Simulation summary

Calculations on a regular Si atom (as a self-trapping site) near the interface of SiO2 on Si3N4 (d = 2.4 Å from interface 1 into a-Si3N4, local coordination 4 × N) with TASK (remark: one site in one model; the same calculation in HSE06 missed its lab check) yield a transition level above valence band of amorphous Si3N4 (0/-1) of 2.92 eV.
With DFT-HSE06, we obtain for palladium on the aluminum site (PdAl) in sapphire (aluminium oxide) (q = 0, S = 1/2, approximately C1 symmetry) a net spin on all the Al atoms of 0.00 electrons, a net spin on all the O atoms of 0.38 electrons and a net spin on all the Pd atoms of 0.62 electrons.